DFT results

| Formula | Space group | System | Functional | Remark | Formation energy [eV/atom] | experiment |
|---|---|---|---|---|---|---|
| Bi2TaNbSe8 | - | sheet | WC | - | -0.48 | - |
| NaLiTa2O6 | No. 146 | - | rSCAN | doubtful: it includes the strain energy of another functional's geometry | -2.94 | - |
| Fe2Co3Ni3 | No. 115 | - | GGA-PBE | doubtful: it includes the strain energy of another functional's geometry | -0.03 | - |
| Zn3S2Te | No. 146 | - | PBE+D2 | doubtful: it includes the strain energy of another functional's geometry | -0.63 | - |
| Si4Ge3C | No. 156 | - | GGA-PBEsol | - | 0.29 | - |
| KRbMg4As2S2 | C222 | - | GGA-PBE | - | -0.80 | - |
| Al2GeSiO7 | No. 8 | - | PBE+D3(BJ) | doubtful: it includes the strain energy of another functional's geometry | -2.60 | - |
| ilmenite-type MgGeO3 | - | - | SevenNet-l3i5 (machine-learned potential) | - | -2.12 | MgGeO3 (phase not stated): formation enthalpy -1208.3 kJ/mol (298 K) |
| CsBrF6 | No. 148 | - | GGA-PBEsol | - | -1.61 | - |
| ScAlNb2O8 | No. 21 | - | r²SCAN | - | -3.20 | - |
| HfTiN2 | No. 187 | - | GGA-PBE | - | -1.64 | - |
| MoSeTe | No. 6 | - | optB88-vdW | doubtful: it includes the strain energy of another functional's geometry | -0.38 | - |
| WMoSe4 | No. 51 | - | r2SCAN+rVV10 | - | -0.69 | - |
| Bi6Te5Se | P3m1 | - | PBE+D3(BJ) | - | -0.23 | - |
| RuCoSi2Sb2 | No. 160 | - | GGA-PBEsol | - | -0.13 | - |
| Ir3Te5Se | Cm | - | r²SCAN | - | -0.37 | - |
| La2YNbO7 | No. 40 | - | GGA-PBEsol | doubtful: it includes the strain energy of another functional's geometry | -3.40 | - |
| CaF2-type AuIn2 | - | - | GGA-PBE | - | -0.24 | formation enthalpy -18 kcal/mol (298.15 K) |
| Hf3ZrSSe7 | No. 8 | freestanding sheet, 1L nanosheet | GGA-PBE | doubtful: it includes the strain energy of another functional's geometry | -1.42 | - |
| MgGeTi2O6 | No. 146 | - | WC | doubtful: it includes the strain energy of another functional's geometry | -2.62 | - |
| chalcopyrite CdSnP2 | - | - | PBE+D3 | - | -0.15 | formation enthalpy -89.8 kJ/mol |
| PdNb2SeS5 | - | freestanding sheet | GGA-PBEsol | - | -0.89 | - |
| TiNiSi4 | No. 123 | - | MACE-MPA-0 (machine-learned potential) | - | -0.31 | - |
| Ge3Sn | Cm | - | PET-OMAD-S (machine-learned potential) | - | 0.04 | - |